Computed values

Task: estimate the SevenNet-0 (machine-learned potential) result for SrGeF6 in R-3.
Answer: elastic stiffness c44 24.60 GPa, Poisson's ratio (Hill) 0.003, vL (polycrystal) 2.848 km s⁻¹, speed of sound (shear waves, polycrystal) 2.011 km s⁻¹ and Debye characteristic temperature from elastic data 250.8 K

Q: What does r²SCAN give for KSrHgSb in P-43m?
A: The elastic stiffness c44 is 16.90 GPa, the Poisson's ratio (Hill) is 0.209, the vL (polycrystal) is 2.909 km s⁻¹, the speed of sound (shear waves, polycrystal) is 1.764 km s⁻¹ and the Debye characteristic temperature from elastic data is 179.2 K.

Q: What does SevenNet-0 (machine-learned potential) give for Cs2NaNbOH5 in I4mm?
A: The elastic stiffness c44 is 8.39 GPa, the Poisson's ratio (Hill) is 0.285, the vL (polycrystal) is 2.415 km s⁻¹, the speed of sound (shear waves, polycrystal) is 1.323 km s⁻¹ and the Debye characteristic temperature from elastic data is 161.0 K.

Q: What does MACE-MPA-0 (machine-learned potential) give for HgCoS2 in P6_3/mmc (remark: doubtful: it relaxed to a cell whose proportions differ from the given one's by over 8%)?
A: The elastic stiffness c44 is 8.30 GPa, the Poisson's ratio (Hill) is 0.360, the vL (polycrystal) is 2.793 km s⁻¹, the speed of sound (shear waves, polycrystal) is 1.305 km s⁻¹ and the Debye characteristic temperature from elastic data is 161.1 K.

Q: What does r²SCAN give for IrRh3 in Pm-3m?
A: The elastic stiffness c44 is 216.7 GPa, the Poisson's ratio (Hill) is 0.253, the vL (polycrystal) is 6.064 km s⁻¹, the speed of sound (shear waves, polycrystal) is 3.489 km s⁻¹ and the Debye characteristic temperature from elastic data is 479.9 K.

Q: What does SevenNet-l3i5 (machine-learned potential) give for PtNi2Pb4 in R-3m?
A: The elastic stiffness c44 is 27.43 GPa, the Poisson's ratio (Hill) is 0.378, the vL (polycrystal) is 2.917 km s⁻¹, the speed of sound (shear waves, polycrystal) is 1.294 km s⁻¹ and the Debye characteristic temperature from elastic data is 154.6 K.

Q: What does MACE-MPA-0 (machine-learned potential) give for Zr2VMnGe2 in P-4m2?
A: The elastic stiffness c44 is 66.54 GPa and the Poisson's ratio (Hill) is 0.285.

Task: estimate the MACE-MPA-0 (machine-learned potential) result for SrMg2Sb2O8 in P-3.
Answer: elastic stiffness c44 14.55 GPa, Poisson's ratio (Hill) 0.356, vL (polycrystal) 4.930 km s⁻¹, speed of sound (shear waves, polycrystal) 2.328 km s⁻¹ and Debye characteristic temperature from elastic data 297.9 K

Q: What does MACE-MPA-0 (machine-learned potential) give for SnB2ZrO6 in R-3?
A: The elastic stiffness c44 is 26.13 GPa, the Poisson's ratio (Hill) is 0.341, the vL (polycrystal) is 5.940 km s⁻¹, the speed of sound (shear waves, polycrystal) is 2.920 km s⁻¹ and the Debye characteristic temperature from elastic data is 419.4 K.

Task: estimate the MACE-MPA-0 (machine-learned potential) result for TaVCo in P4/nbm.
Answer: elastic stiffness c44 44.15 GPa, Poisson's ratio (Hill) 0.376, vL (polycrystal) 4.826 km s⁻¹, speed of sound (shear waves, polycrystal) 2.153 km s⁻¹ and Debye characteristic temperature from elastic data 299.2 K

Q: What does HSE06 give for Sr2In6Sn in P-3m1?
A: The elastic stiffness c44 is 16.76 GPa, the Poisson's ratio (Hill) is 0.302, the vL (polycrystal) is 3.158 km s⁻¹, the speed of sound (shear waves, polycrystal) is 1.683 km s⁻¹ and the Debye characteristic temperature from elastic data is 182.3 K.

Task: estimate the MACE-MPA-0 (machine-learned potential) result for La2Y2In2O in I4/mmm.
Answer: elastic stiffness c44 20.68 GPa, Poisson's ratio (Hill) 0.258, vL (polycrystal) 3.903 km s⁻¹, speed of sound (shear waves, polycrystal) 2.230 km s⁻¹ and Debye characteristic temperature from elastic data 246.0 K

Task: estimate the PET-OMat-S (machine-learned potential) result for PtVGeSi in P4mm.
Answer: elastic stiffness c44 79.29 GPa, Poisson's ratio (Hill) 0.376, vL (polycrystal) 4.628 km s⁻¹, speed of sound (shear waves, polycrystal) 2.066 km s⁻¹ and Debye characteristic temperature from elastic data 283.0 K

Q: What does PET-OMat-S (machine-learned potential) give for PtCo8 in I4/mmm?
A: The elastic stiffness c44 is 134.3 GPa, the Poisson's ratio (Hill) is 0.268, the vL (polycrystal) is 5.231 km s⁻¹, the speed of sound (shear waves, polycrystal) is 2.947 km s⁻¹ and the Debye characteristic temperature from elastic data is 432.8 K.

Q: What does PET-OMat-S+D3(BJ) (machine-learned potential) give for Hf2Pd2GaBi in P-4m2?
A: The elastic stiffness c44 is 59.65 GPa, the Poisson's ratio (Hill) is 0.315, the vL (polycrystal) is 4.183 km s⁻¹, the speed of sound (shear waves, polycrystal) is 2.173 km s⁻¹ and the Debye characteristic temperature from elastic data is 264.7 K.

Q: What does MACE-MPA-0 (machine-learned potential) give for Sr2NiAg in P6_3/mmc (in the unit cell of Sr2NiCu)?
A: The elastic stiffness c44 is 7.75 GPa, the Poisson's ratio (Hill) is 0.358, the vL (polycrystal) is 3.373 km s⁻¹, the speed of sound (shear waves, polycrystal) is 1.587 km s⁻¹ and the Debye characteristic temperature from elastic data is 169.9 K.

Task: estimate the PBEsol result for LiTaRhTl in F-43m.
Answer: elastic stiffness c44 87.96 GPa, Poisson's ratio (Hill) 0.330, vL (polycrystal) 4.278 km s⁻¹, speed of sound (shear waves, polycrystal) 2.158 km s⁻¹ and Debye characteristic temperature from elastic data 287.3 K

Task: estimate the EAM (force field) result for NiAgCu5 in R3m.
Answer: elastic stiffness c44 27.44 GPa, Poisson's ratio (Hill) 0.384, vL (polycrystal) 4.232 km s⁻¹, speed of sound (shear waves, polycrystal) 1.834 km s⁻¹ and Debye characteristic temperature from elastic data 264.4 K

Q: What does PET-OMat-S (machine-learned potential) give for LiNi2As2 in I4/mmm?
A: The elastic stiffness c44 is 15.94 GPa, the Poisson's ratio (Hill) is 0.394, the vL (polycrystal) is 4.205 km s⁻¹, the speed of sound (shear waves, polycrystal) is 1.761 km s⁻¹ and the Debye characteristic temperature from elastic data is 237.5 K.

Q: What does MACE-MPA-0 (machine-learned potential) give for Ba2InSbO6 in P4/mmm?
A: The elastic stiffness c44 is 64.94 GPa, the Poisson's ratio (Hill) is 0.236, the vL (polycrystal) is 5.525 km s⁻¹, the speed of sound (shear waves, polycrystal) is 3.249 km s⁻¹ and the Debye characteristic temperature from elastic data is 434.2 K.

Q: What does MACE-MPA-0 (machine-learned potential) give for CrRh4 in I4/m?
A: The elastic stiffness c44 is 174.4 GPa, the Poisson's ratio (Hill) is 0.270, the vL (polycrystal) is 6.328 km s⁻¹, the speed of sound (shear waves, polycrystal) is 3.550 km s⁻¹ and the Debye characteristic temperature from elastic data is 490.1 K.

Q: What does MACE-MPA-0 (machine-learned potential) give for Ta3Nb4Co6 in R-3m?
A: The elastic stiffness c44 is 67.10 GPa, the Poisson's ratio (Hill) is 0.339, the vL (polycrystal) is 5.572 km s⁻¹, the speed of sound (shear waves, polycrystal) is 2.752 km s⁻¹ and the Debye characteristic temperature from elastic data is 378.0 K.

Task: estimate the PET-OMAD-S (machine-learned potential) result for Be2CdHgSe4 in I-42m.
Answer: elastic stiffness c44 34.98 GPa, Poisson's ratio (Hill) 0.314, vL (polycrystal) 3.995 km s⁻¹, speed of sound (shear waves, polycrystal) 2.082 km s⁻¹ and Debye characteristic temperature from elastic data 247.4 K

Task: estimate the EAM (force field) result for AuPd4 in I4/mmm.
Answer: elastic stiffness c44 63.27 GPa, Poisson's ratio (Hill) 0.393, vL (polycrystal) 4.222 km s⁻¹, speed of sound (shear waves, polycrystal) 1.775 km s⁻¹ and Debye characteristic temperature from elastic data 241.4 K